Computed values

Task: estimate the transition-state theory with Eckart tunneling on ωB97M-V//ωB97X-D3(BJ) result for the gas-phase oxidative addition MoHCp(CO)2 + SiH2Cl2 → MoH(SiH2Cl)CpCl(CO)2 (remark: this method missed its lab check on rates; overstated, as the saddle lies below the reactants; may be far slower at low pressure).
Answer: log10 of the reaction probability per collision (100 °C, high-pressure limit) -0.2, log10 of the reaction probability per collision (200 °C, high-pressure limit) -1.2, log10 of the reaction probability per collision (300 °C, high-pressure limit) -2.1 and log10 of the reaction probability per collision (400 °C, high-pressure limit) -2.7

Q: What does PBEsol on HSE06 geometries give for the vacancy-W pair (VO–WHf) in monoclinic HfO2 (charge +2, spin 1, on the O site with 3 Hf at a mean 2.08 Å, about C1 symmetry, nucleus: O with 1 W at 1.93 Å and 2 Hf at 2.12 to 2.22 Å, 1.93 Å from the atom with the most spin)?
A: The isotropic ¹⁷O hyperfine coupling a is 1.56 MHz, the axial ¹⁷O hyperfine coupling b (A∥ = a + 2b) is -3.60 MHz, the quadrupole coupling eQVzz/h of ¹⁷O is 2.65 MHz and the net spin on the atom (in its Voronoi cell) is 0.064 electrons.

Task: estimate the HSE06 result for gallium vacancy near the heterointerface of pseudomorphic In0.5Ga0.5As grown on InP(001) (5.2 Å inside the In0.5Ga0.5As layer from interface no. 1, 4-fold As coordination) (remark: one site in one model; one charge is only metastable; this method missed its lab check).
Answer: transition level above valence band of In0.5Ga0.5As (-2/-3) 0.54 eV, transition level below conduction band of In0.5Ga0.5As (-2/-3) -0.03 eV, transition level above valence band of InP (-2/-3) 1.01 eV and transition level below conduction band of InP (-2/-3) 0.31 eV

Task: estimate the r2SCAN+rVV10 with HSE06 band edges result for Si at an interstitial site (Si(i)) in Bi3SbTe6 (space group R-3m) (atomically ordered alloy) (remark: a lower state may be missing; spin-orbit coupling matters here, and is left out; this method missed its lab check).
Answer: transition level above valence band (+4/+2) 0.32 eV and transition level below conduction band (+4/+2) 0.37 eV

Q: What does r2SCAN+rVV10 give for a regular Si-N bond at the nitrogen-treated SiO2/4H-SiC interface, polar faces (1.6 Å into the amorphous SiO2 from interface 1, the Si face, (0001), of 4H-SiC against nitrided SiO2, total charge 0, reaction: Si-N + H2O → Si-OH + H-N) (remark: one path at one site in one model; may include a change elsewhere in the stack; not checked against measurements)?
A: The energy of the initial state relative to the neutral site alone and H2O in the gas is -0.53 eV, the energy of the transition state relative to the neutral site alone and H2O in the gas is 0.80 eV and the energy of the final state relative to the neutral site alone and H2O in the gas is -0.15 eV.

Task: estimate the ωB97X-D3(BJ) result for the metathesis reaction BCl2CH3 + Al(CH3)3 → BCl(CH3)2 + Al(CH3)2Cl in the gas phase.
Answer: B-C distance (new bond in the first product) 1.56 Å, B-C Mayer bond order (new bond in the first product) 1.20, Hirshfeld charge on the B in the first product 0.20 e, Al-Cl distance (new bond in the second product) 2.11 Å, Al-Cl Mayer bond order (new bond in the second product) 1.14 and Hirshfeld charge on the Al in the second product 0.58 e

Q: What does r²SCAN give for an O atom (bonded to 1 In and 2 Ga; 3.64 Å from the defect) at interstitial H (charge +1; as a hydroxyl; nearest metals Ga at 2.3 Å, In at 2.4 Å, In at 2.6 Å, Ga at 2.7 Å and In at 2.9 Å) in amorphous In-Ga oxide (In:Ga = 1:2) (remark: not checked against measurements; a learned potential made the glass; without the cell's charged background, about 0.2 eV higher per unit of positive charge; with the core hole its sign may differ)?
A: The initial-state O 1s binding-energy shift (relative to its element's mean in the defect-free film) is -0.17 eV and the initial-state O 1s binding-energy shift (relative to the same atom without the defect) is 0.01 eV.

Q: What does RPBE on r2SCAN geometries give for substitutional Ca on the Ru site (CaRu) in Ru2Al3 (space group I4/mmm) (chemical potentials bounded by the elemental phases or spontaneous vacancy formation, competing compounds not considered) (remark: not checked against measurements)?
A: The solution energy (Ru-rich, Ca from bulk Ca) is 3.51 eV and the solution energy (Al-rich, Ca from bulk Ca) is 1.83 eV.

Task: estimate the harmonic transition-state theory on rev-vdW-DF2 result for Cl loss from CoCl2* to give CoCl* and Cl* on the Si-terminated (111) facet of CoSi2 already carrying 6.3 I adatoms per nm² (cell cross-section 1.12 nm^2) (remark: this method missed its lab check on clean surfaces' barriers; the layer has a lower arrangement that the search missed; the saddle has no imaginary mode on a rigid slab; counts from the reactant's rearranged layer; the top may be too high, as its layer is in a higher form than the reactant's).
Answer: log10 of the backward rate constant in s⁻¹ (300 °C, per site at unit coverages) 1.1 and log10 of the reaction probability per collision from the gas (300 °C, if the layer doesn't block it) 0.0

Q: What does r²SCAN give for a Ga atom (bonded to 4 O; 3.75 Å from the defect) at an O vacancy (charge 0; the missing O was bonded to 2 Ga and 2 Zn; nearest metals Ga at 1.3 Å, Zn at 1.8 Å, Zn at 2.0 Å, Ga at 2.4 Å and Ga at 3.2 Å) in amorphous In-Ga-Zn-O (In:Ga:Zn = 1:2:1) (remark: such values missed their lab check; a learned potential made the glass; includes a lasting rearrangement of the glass)?
A: The quadrupole coupling C_Q of ⁷¹Ga is 16.7 MHz and the field-gradient asymmetry η is 0.55.

Q: What does r2SCAN ΔSCF on r2SCAN+rVV10 geometries give for a C atom (in a molecule with no bond to the surface; bonded to 3 H and O) of intact adsorbed SiMe3(OMe) on Ru(0001), with a quarter layer of O in hcp hollows (2×2) (coverage 0.99 per nm²) (remark: its lab check passed, but had no case like this)?
A: The core-level C 1s binding energy (from the Fermi level, calibrated to one measured line) is 286.14 eV.

Q: What does a mean-field microkinetic model on optB88-vdW//rev-vdW-DF2 (worse than guessing on published processes) give for thermally activated ALD of Mo on molybdenum (110) with a MoO2Br2 half-cycle followed by the AlH3(N(CH3)3) half-cycle (doses: 10 Pa for 2 s then 100 Pa for 10 s, with 5 s purges) (remark: this model missed its lab check; saturation is unsure, as dense layers rebuild the surface; the cycles deposit an excess of the co-reactant's metal, with solid Al2O3 favoured; the co-reactant alone keeps depositing its own metal; not yet steady)?
A: The net Mo growth per cycle (400 °C) is 0.00 atoms/nm².

Q: What does spin-polarized r2SCAN+rVV10 on geometries relaxed without spin give for a polar Pca2_1 Hf0.5Zr0.5O2(001) slab between the Ti faces of two TiN(111) electrodes shorted together (8 cation planes thick, ordered alloy, rock-salt TiN strained to fit the film, abrupt single-domain model, polarization counted from cubic fluorite, with Zr in place of all the outermost cations at its top interface) (remark: not checked against measurements)?
A: The energy difference between the polarities (polarized up minus down) is 0.07 J/m².

Task: estimate the r2SCAN+rVV10 result for Ca-substituted polar orthorhombic HfO2 with Ca on 6.25% of cation sites and 3.12% of the O sites vacant to compensate it ((001) film, -2% biaxial strain, Hf30Ca2O62 SQS cell, homogeneous polarization switching via Pbcm with O crossing the cation planes) (remark: this method missed its lab check; real films switch at far lower fields).
Answer: intrinsic coercive field from the path's steepest slope (forward) 21.3 MV/cm and intrinsic coercive field from the path's steepest slope (backward) 21.4 MV/cm

Q: What does harmonic transition-state theory on RPBE//rev-vdW-DF2 give for the reaction Ni(dmap)2* → Ni(CH3N(CH3)CH2C(CH3)O)(dmap)* + H* on Al/Ni-terminated NiAl(110) precovered with 7.3 CH3 per nm² (1.64 nm² cell, dmap: 1-dimethylamino-2-propoxide) (remark: may be too fast, as any rise to the separated fragments isn't counted)?
A: The log10 of the reaction probability per collision from the gas (300 °C, if the layer doesn't block it) is -25.7.

Task: estimate the r²SCAN result for an extra Be atom in amorphous Ru50Ta50 (relaxed from the largest voids, mean over sites) (remark: this method missed its lab check; a learned potential made the glass; single hops understate the barrier to diffusion).
Answer: barrier of the easiest single hop 1.26 eV